DFT results

compound	symmetry	theory	total magnetic moment per atom [μB/atom]
Pd7Ni3	#12	DFT (r2SCAN)	0.51